First-principles data

Compound & Symmetry & System & Functional & Remark & Result \\
\hline
Ti3CoIr2Al6 & Cmmm & at 5 GPa & PBEsol & - & lowest optical phonon at the zone centre (negative if imaginary) 107.5 cm⁻¹ \\
Rb$_2$LiInBr$_2$Cl$_4$ & P$\bar{1}$ & - & r2SCAN & - & lowest optical phonon at the zone centre (negative if imaginary) 18.08 cm⁻¹; mean electronic relative permittivity 2.791; long-wavelength refractive index (mean over directions) 1.671 \\
PtPdSe4 & P21/c & - & rVV10 & - & lowest optical phonon at the zone centre (negative if imaginary) 15.49 cm⁻¹ \\
ZrCuGeSi & P4/nmm & - & HSE06 & - & lowest optical phonon at the zone centre (negative if imaginary) 101.8 cm⁻¹ \\
L12 PtNi$_3$ & Pm$\bar{3}$m & +1.5% biaxial strain in the (001) plane & HSE06 & - & lowest optical phonon at the zone centre (negative if imaginary) 139.8 cm⁻¹ \\
CsSiH$_3$ & P2$_1$/m & - & PBEsol & - & lowest optical phonon at the zone centre (negative if imaginary) 34.33 cm⁻¹; mean electronic relative permittivity 3.828; long-wavelength refractive index (mean over directions) 1.957 \\
TiSnPtS$_6$ & P3m1 & +5.4% shear strain between [1-100] and [11-20] & rVV10 & doubtful: the cells may differ in a second way, such as a distortion that only some of them made, so their differences needn't come from the stated change & lowest optical phonon at the zone centre (negative if imaginary) 23.73 cm⁻¹ \\
Li2BaSiS4 & I-42m & on the lattice of Li2RaSiS4 & r2SCAN & - & lowest optical phonon at the zone centre (negative if imaginary) 94.45 cm⁻¹; mean electronic relative permittivity 4.172; long-wavelength refractive index (mean over directions) 2.043; birefringence (extraordinary less ordinary index) 0.018 \\
Pt4Ag & I4/m & on the lattice of Pt4Cu & PBEsol & - & lowest optical phonon at the zone centre (negative if imaginary) 123.9 cm⁻¹ \\
SiN$_3$Cl & P2$_1$/m & - & PBEsol & - & lowest optical phonon at the zone centre (negative if imaginary) 31.07 cm⁻¹; mean electronic relative permittivity 3.627; long-wavelength refractive index (mean over directions) 1.904 \\
LaTiNi$_2$ & Amm2 & - & PBEsol & - & lowest optical phonon at the zone centre (negative if imaginary) 59.94 cm⁻¹ \\
CaNiGeSi$_2$ & I4mm & - & HSE06 & - & lowest optical phonon at the zone centre (negative if imaginary) 107.2 cm⁻¹ \\